Crystal & Symmetry & System & Theory & Result \\
\hline
HfThCl8 & I-4m2 & - & r2SCAN+D3(BJ)+SOC & calculated bandgap 3.68 eV \\
BaRhPO6 & P312 & - & HISS & electron band mass 2.49 mₑ \\
FeRu2In & R-3m & - & DFT-PBEsol & bulk modulus 215 GPa \\
monoclinic Sn2HfS4Se2 & #8 & ε_biax = -1.2% in the (001) plane & rVV10 & mean atomic volume 24.4 Å^3/atom \\
Ru2Pt3 & R-3m & - & DFT-HSE06 & calculated bandgap 0.00 eV \\
orthorhombic MgBaTe2 & #63 & - & SOGGA & lowest q = 0 optical phonon frequency ν_opt (minus sign if imaginary) -40.05 cm^-1 \\
cubic CuAu & #198 & - & WC & calculated bandgap 0.00 eV \\
rhombohedral SrBaS2O8 & #148 & under an applied pressure of 5 GPa & DFT-r2SCAN & mean atomic volume 13.4 Å^3/atom \\